Calculated properties

H2PO4⁻-promoted Si–O bond hydrolysis of the SiO2 cluster model Si(OH)3-OSi(OH)3 in water, 3 added explicit waters, c(etchant) = 1 mol/L, along the associative path by r²SCAN-D4/SMD//B3LYP-D4 (remark: this method missed its lab check; the change with temperature is unreliable) => log10 of the Eyring rate per bond in s⁻¹ (80 °C, 1 mol/L of etchant) 2.6, log10 of the Eyring rate per bond in s⁻¹ (160 °C, 1 mol/L of etchant) 4.3
Rh(acac)3* on Rh(111) with 5.1 O* per nm², 1.57 nm² cell, acac: acetylacetonate by RPBE//rev-vdW-DF2 (remark: the same calculation in rev-vdW-DF2 missed its lab check on clean surfaces) => adsorption energy (negative if bound) 2.88 eV, change in adsorption energy from the clean surface (positive if weaker) 1.33 eV
amorphous InGaZnO4 of low density (5.53 g/cm³), O atom (bonded to 1 In and 3 Zn; 3.23 Å from the defect) at interstitial H (charge -1; as H on metal; nearest metals Zn at 1.7 Å, Zn at 1.7 Å, Ga at 3.3 Å, Zn at 3.5 Å and In at 3.7 Å) by r²SCAN (remark: not checked against measurements; a learned potential made the glass; usually not the lowest form at this charge; without the cell's charged background, about 0.2 eV higher per unit of positive charge; with the core hole its sign may differ) => initial-state O 1s binding-energy shift (relative to its element's mean in the defect-free film) 0.19 eV, initial-state O 1s binding-energy shift (relative to the same atom without the defect) 0.06 eV
a-InGaZnO (In:Ga:Zn = 1:1:4), O atom (bonded to 1 In and 3 Zn; 3.14 Å from the defect) at interstitial H (charge -1; as H on metal; nearest metals In at 1.8 Å, In at 2.0 Å, Zn at 3.0 Å, Zn at 3.0 Å and Zn at 3.2 Å) by r²SCAN (remark: such values missed their lab check; a learned potential made the glass; usually not the lowest form at this charge; includes a lasting rearrangement of the glass) => quadrupole coupling C_Q of ¹⁷O 1.82 MHz, field-gradient asymmetry η 0.41
H-transfer step from adsorbed CH2OH to the Mo(321) surface, CH2OH* → CHOH* + H* by harmonic transition-state theory on r²SCAN+rVV10//rev-vdW-DF2 (remark: the same calculation in rev-vdW-DF2 missed its lab check on barriers) => log10 of the forward rate constant in s⁻¹ (200 °C) 5.7, log10 of the forward rate constant in s⁻¹ (300 °C) 6.9, log10 of the forward rate constant in s⁻¹ (400 °C) 7.7, log10 of the backward rate constant in s⁻¹ (300 °C, per site at unit coverages) 5.4
Ir [Fm-3m], free-standing 1.11 nm thick (111) film, 5 atomic planes, ordered array of 7.8 H adatoms per nm² on the upper surface, at 300 K, current flow in the [10-1] direction by PBEsol + non-self-consistent spin-orbit coupling on rescaled r²SCAN geometries (remark: not checked against measurements) => ballistic conductance per width 19.9 G₀/nm, ballistic conductance per cross-sectional area 1.39 ×10¹⁵ S/m², ratio to the bulk's ballistic conductance per area 0.716, ratio to the bulk's conductivity (at the same constant relaxation time) 0.477, ratio to the clean film's ballistic conductance (along the same crystal direction) 0.784
an adatom of Se on free-standing monolayer WSe2 (2H) under 4% biaxial tension by HSE => most stable charge with Fermi level in mid gap 0.00 e, only stable charge 0.00 e
3C polytype of SiC (F-43m) with germanium substituting for 6.25% of the carbon at a dopant density of 3.0×10²¹ cm⁻³, without spin-orbit coupling, periodic arrangement of neutral dopant atoms, undoped bulk r2SCAN cell dimensions by LAK on r²SCAN geometries (remark: not checked against measurements; the conduction band edge is ill-defined) => shift on doping of the lowest level into which the conduction band edge splits -0.529 eV, spectral weight of the lowest level into which the conduction band edge splits 31 %, shift on doping of the second-lowest level into which the conduction band edge splits 0.112 eV, spectral weight of the second-lowest level into which the conduction band edge splits 65 %
the reaction CH3CH(CH2)NC(CH3)N* → CH3C(N)NCH(CH2)CH2* + H* on Al/Co-terminated CoAl(110) by r²SCAN+rVV10//rev-vdW-DF2 (remark: not checked against measurements; the slab's lower magnetic state isn't used) => reaction energy (each species adsorbed separately) -0.13 eV
clean CoSi2(111) with the surface stacking sequence Si/Co/Si, Cl atom (bonded to Si and Co of the surface) of reacted HfCl4 (split into Cl3Hf (on Co and Si) and Cl (on Co and Si)), surface concentration Γ = 0.91 nm⁻² by r²SCAN ΔSCF on r²SCAN+rVV10 geometries (remark: its lab check passed, but had no case like this; other products may be lower) => core-level Cl 2p3/2 binding energy (from the Fermi level, calibrated to one measured line) 198.83 eV
NiAl(110) with 1.1 F per square nanometre adsorbed on its terrace, etch step *NiF + *F → NiF2(g) (the Ni is an adatom, and takes F from the terrace), 0.92 nm² surface cell by RPBE//r²SCAN+rVV10 (remark: not checked against measurements; the open-shell product is less sure; the saddle may be that of another motion) => overall barrier (largest rise from any state to a later one, desorption included) 2.71 eV
dissociative electron attachment to gas-phase NbCl5(AsH3) producing NbCl5⁻ and AsH3 by B2GP-PLYP-D3(BJ)//ωB97X-D3(BJ) (remark: not checked against measurements) => thermochemical threshold energy at 0 K -2.48 eV
gaseous La(dmae)3, dmae: 2-dimethylaminoethoxo by PBE0-D3(BJ) => dipole moment 2.86 D, HOMO energy -6.05 eV, calculated HOMO-LUMO gap 5.70 eV, zero-point energy 1131.5 kJ/mol, standard entropy at 298 K 700 J/(mol K), harmonic wavenumber of the strongest infrared band 1159 cm-1
Si(100)-(2×1), with one F on each dimer atom, etch step (*Si)2(*SiF)Si• + SF6(g) → (*Si)2(*SiF)SiF + SF5(g) (the dangling bond taking F from SF6), 1.18 nm² cell by rev-vdW-DF2//r²SCAN+rVV10 (remark: r2SCAN+rVV10 missed its lab check on barriers; semilocal DFT tends to lower or remove radicals' barriers) => activation barrier (from the adsorbed state) 0.23 eV, transition-state energy (relative to the separated reactants) 0.02 eV, overall barrier (largest rise from any state to a later one, desorption included) 0.23 eV
gaseous Ti(C16H22N2Si)(NMe2)2 (C16H22N2Si has SMILES Cc1c(C)c(C)[c-]([Si](C)(C)[N-]c2ccccn2)c1C), from the crystal with space group P21/c, 4 formula units per primitive cell by rev-vdW-DF2 => dipole moment 3.00 D, mean Ti-N bond length 1.957 Å, mean Ti-C bond length 2.416 Å
perovskite SrTiO3 with 1 Mg and 2 Ta both substituting for Ti per 8 formula units, minimum-energy configuration among those sampled, fully optimized, P4 symmetry, a ≤ b ≤ c in pseudocubic notation by DFT-LDA (remark: the same calculation in PBEsol on the r2SCAN+rVV10 structure missed its lab check) => optical permittivity along a 5.60, optical permittivity along b 5.60, optical permittivity along c 5.50
a-Si3N4 surface bearing 4.3 NH2 groups and 4.3 NH groups per nm², reaction N-H* + Hf(NMe2)4 → N-Hf(NMe2)3* + HNMe2 (Hf(NMe2)4 = tetrakis(dimethylamido)hafnium) at a full inhibitor layer of trichloro(propyl)silane (bound by Si(nPr)Cl3 + H* → SiC3H7Cl2* + HCl; 2.6 per nm²), lateral cell area 1.16 nm², under 10 Pa of gas by transition-state theory on optB88-vdW//r²SCAN+rVV10 (remark: not checked against measurements; an unconfirmed saddle; its edge-sharing tetrahedra may be unusually reactive; one patch of a glass that a learned potential made; the separated products may be too high; the slab has a lower form; with estimated vibrations) => log10 of the net rate per site in s⁻¹, ignoring competing reactions (150 °C) -24.4, log10 of the net rate per site in s⁻¹, ignoring competing reactions (250 °C) -21.0, log10 of the net rate per site in s⁻¹, ignoring competing reactions (350 °C) -18.7
TiO2 in the rutile structure, (110) film at +2% biaxial strain, space group Ima2 by r²SCAN+rVV10 (remark: not checked against measurements) => share of O in the valence band edge 0.98, share of Ti in the conduction band edge 0.96
amorphous In-Zn oxide (In:Zn = 2:1), In atom (neighbours O at 2.08, 2.15, 2.18, 2.22, 2.29 and 2.34 Å; nearest metal In at 3.23 Å; 3.3 Å from the defect) at an O vacancy (charge +2; the missing O was bonded to 3 In and 1 Zn; nearest metals Zn at 1.9 Å, In at 2.1 Å, In at 2.4 Å, In at 2.9 Å and In at 3.3 Å) by LAK on r²SCAN geometries (remark: such values missed their lab check, which had only other elements; a learned potential made the glass; includes a lasting rearrangement of the glass) => quadrupole coupling C_Q of ¹¹⁵In -209 MHz, field-gradient asymmetry η 0.66
NbAl3 [I4/mmm], F migration by the interstitial mechanism, at the highest saddle for diffusion within the (001) plane, F next to 2 Al by r²SCAN (remark: rough, from a coarse k-mesh) => relaxation volume 13.0 Å³
carbon interstitial embedded in the layer of an unsupported 2H-MoSe2 monolayer by HSE (remark: such values missed their lab check) => transition level above valence band (+2/+1) -0.32 eV, transition level below conduction band (+2/+1) 2.29 eV, transition level relative to the vacuum level (+2/+1) -6.04 eV
As-site-doped InAs (F-43m) with 2.8×10²⁰ S atoms per cm³ (1.56% of that sublattice), periodic impurity array (q = 0), undoped r2SCAN+rVV10 latt. params., w/o SOC by r²SCAN (remark: the same calculation in HSE06 missed its lab check; the sampled k-points may miss some valleys) => rise of the absorption edge (undoped host with as many electrons in jellium) 1.287 eV, optical effective mass (undoped host with as many electrons in jellium) 0.233 m_e, unscreened plasma energy (undoped host with as many electrons in jellium) 1.28 eV
aqueous B(OH)2-OB(OH)2 + HF reaction (B–O cleavage, B2O3 cluster model), 3 added explicit waters, c(etchant) = 1 mol/L, along the associative path by ωB97M-V/SMD//B3LYP-D4 (remark: this method missed its lab check) => Gibbs energy of the reactant complex relative to the separated reactants (25 °C) 19.1 kJ/mol, Gibbs energy of the first transition state relative to the separated reactants (B-F forms and H transfer, 25 °C) 49.0 kJ/mol, Gibbs energy of the first intermediate relative to the separated reactants (adduct, 25 °C) 20.7 kJ/mol, Gibbs energy of the second intermediate relative to the separated reactants (adduct, 25 °C) 30.9 kJ/mol, Gibbs energy of the third transition state relative to the separated reactants (B-O breaks, 25 °C) 32.1 kJ/mol, Gibbs energy of the product complex relative to the separated reactants (25 °C) 12.8 kJ/mol
gallium arsenide GaAs, Pb at the Ga position (Pb_{Ga}), net charge +1 e by GGA-PBEsol (remark: from a small supercell, whose images affect the defect strongly) => on-site force constant of Pb (in any direction) 9.8 eV/Å²